Simulation summary

1. Y$_{2}$Ru (space group No. 140), (211) slab: r2SCAN meta-GGA workfunction 2.69 eV
2. Nb$_{3}$AlC$_{2}$ (space group No. 194): r2SCAN meta-GGA shear modulus G 148 GPa, Young's modulus (Y) 361 GPa
3. Ir3Si2 (space group P-3m1), (10-13) surface: r2SCAN meta-GGA surface energy 2.38 J/m2
4. CuMnGaSe$_{3}$ (space group No. 8): r²SCAN+rVV10 net magnetization 0.00 μB/atom
5. Sc$_{2}$GeS (space group No. 166), (10$\bar{1}$4) slab: r2SCAN meta-GGA workfunction 4.01 eV
6. Li4InF7 (space group F-43m): r2SCAN meta-GGA crystal density 3.01 g/cc, formation energy ΔE$_{cp}$ relative to the most competing phases 18 meV per atom, energy of cohesion 4.28 eV/atom
7. KH (space group Fm-3m): HSE06 hybrid DFT calculated E$_{g}$^dir 4.50 eV
8. Ti$_{3}$Sb (space group No. 140): r2SCAN meta-GGA (remark: the magnetic order is undecided) largest local moment 0.28 Bohr magnetons, net magnetization 0.00 T, absolute DOS spin polarization at E$_{F}$ 0.00 %, energy of the lowest non-ferromagnetic order relative to the ferromagnetic state -1 meV per magnetic atom
9. MgBe2Se3 (space group Cc): r²SCAN+rVV10 volume 19.8 Å³/atom
10. ZnMnCr$_{4}$S$_{8}$ (space group No. 216): r2SCAN meta-GGA net magnetization 0.50 μB/atom
11. hexagonal calcium monoaluminate: HSE06 hybrid DFT calculated E$_{g}$^dir 5.99 eV
12. Ta2MnAl3 (space group Cmcm): r2SCAN meta-GGA crystal density 9.05 g/cc, formation energy ΔE$_{cp}$ relative to the most competing phases -47 meV per atom, energy of cohesion 5.36 eV/atom, DOS at the Fermi level 0.33 per eV per atom